Calculated properties

H interstitial near the amorphous La2O3/amorphous HfO2 interface, 3.8 Å into the amorphous HfO2 from interface 1, bonded to 1 O at charge +1, bonded to 2 Hf + 2 La at charge -1 by TASK (remark: one site in one model; a metastable level in HSE06; its depth differs with its charge; the same calculation in HSE06 missed its lab check) → Fermi level above the amorphous La2O3 VBM at which charge states +1 and 0 have equal formation energy 4.60 eV, Fermi level above the amorphous La2O3 VBM at which charge states 0 and -1 have equal formation energy 0.32 eV
an O vacancy near the interface of amorphous La2O3 on amorphous SiO2, 5.8 Å into the amorphous SiO2 from interface 2, at a site bonded to 2 Si by HISS (remark: one site in one model; a metastable level in HSE06; the same calculation in HSE06 missed its lab check) → Fermi level above the amorphous La2O3 VBM at which charge states +1 and 0 have equal formation energy 1.86 eV